DFT results

| formula | system | method | remark | result |
|---|---|---|---|---|
| nitrogen at the coincidence interface joining Cu(111) to bcc Ta(110) | one solute atom per 0.78 nm², matched at 14:10 surface cells, rotated by 10.2°, Ta strained by 3.1% and -2.7% | DFT (r2SCAN) | not checked against measurements; an idealized interface, with no sites tried inside the Ta; the conductor would break within itself first | free-surface segregation energy from an interstitial site in bulk Cu (negative if bound) (solute on the Ta fracture surface) -5.27 eV |
| nitrogen at the coincidence-lattice interface between the (111) face of Cu and the (0001) face of Ru | one solute atom per 0.72 nm², matched at 13:12 surface cells, rotated by 16.1°, Ru strained by -2.7% and -2.7% | DFT (r2SCAN) | not checked against measurements; an idealized interface, with no sites tried inside the Ru; the conductor would break within itself first | free-surface segregation energy from an interstitial site in bulk Cu (negative if bound) (solute on the Ru fracture surface) -2.95 eV |
| C at the Cu(111)/TaN(0001) coincidence interface with Ta-terminated WC-type TaN | one solute atom per 0.66 nm², matched at 4:3 surface cells, rotated by 30°, TaN strained by -0.6% and -0.6% | DFT (r2SCAN) | not checked against measurements; an idealized interface, with no sites tried inside the TaN; the two sides sheared, so it depends on the coverage; the host has moments that may be an artifact; the conductor would break within itself first | surface segregation energy of an interstitial solute from bulk Cu onto the TaN fracture surface (< 0 when bound) -2.92 eV |
| O at the metal/ceramic-type coincidence boundary joining Cu(111) to the Si-terminated (111) face of 3C-SiC | one solute atom per 0.72 nm², matched at 13:9 surface cells, rotated by 13.9°, SiC strained by -1.4% and -1.4% | DFT (r2SCAN) | not checked against measurements; an idealized interface, with no sites tried inside the SiC; the conductor would break within itself first; includes a transfer of charge that parted faces wouldn't have | surface segregation energy of an interstitial solute from bulk Cu onto the SiC fracture surface (< 0 when bound) -4.12 eV |